Simulation summary

amorphous SiO2 (4.1 F nm⁻²), ligand transfer F* + GeCl4 → Cl* + GeFCl3, which hands Cl to a top Si atom (originally bonded to 3 O and 1 F), 1.45 nm² cell; r2SCAN+rVV10 (remark: this method missed its lab check on barriers; one patch of a glass that a learned potential made; the surface is metastable, as it has a lower form); activation barrier relative to the adsorbed state 2.04 eV; transition state energy with respect to the separated reactants 1.49 eV; reverse activation barrier relative to the adsorbed products 1.01 eV; overall activation barrier including product desorption (maximum energy increase from any state to a subsequent one) 2.04 eV